IrCo₆ (R3̄, rhombohedral), (101̄1) slab, t_film = 4.2 Å by PBEsol -> mean distance to the nearest neighbour 2.358 Å, distance between the film's outermost nuclei 3.269 Å, shortest distance between two atoms 2.327 Å
Si₉C (Imm2, orthorhombic), (100) slab, t_film = 3.7 Å by PBEsol -> mean distance to the nearest neighbour 2.090 Å, distance between the film's outermost nuclei 2.632 Å, shortest distance between two atoms 1.792 Å